DFT results

| crystal | case | functional | remark | result |
|---|---|---|---|---|
| ferroelectric orthorhombic HfO$_{2}$ | pair made of a Sc-on-Hf substitution and a F-on-O substitution, charge +1, spin 1/2, on the O site with 3 Hf at a mean 2.10 Å, about C1 symmetry, nucleus: F with 1 Sc at 2.15 Å, 2 Hf at 2.24 to 2.26 Å and 1 O at 2.47 Å, part of the defect, 2.96 Å from the atom with the most spin | r²SCAN on HSE06 geometries | a lower, rearranged state exists; the electron may be partly the host's own | Voronoi spin population of the atom -0.001 electrons |
| 4H-SiC | pair made of a Sc-on-Si substitution and a Sc-on-Si substitution, 4H polytype, charge -1, spin 1/2, on the quasi-cubic site of Si and the quasi-cubic site of Si, about C1 symmetry, nucleus: Sc with 4 C at 2.09 to 2.14 Å, part of the defect, 2.09 Å from the atom with the most spin | HSE06 | - | Voronoi spin population of the atom 0.082 electrons; l = 0 projected spin population in the atom's PAW sphere 0.003 electrons; atomic p spin population ρ$_{p}$ (PAW sphere) 0.026 electrons; N$_{d}$↑ − N$_{d}$↓ in the atom's PAW sphere 0.086 electrons |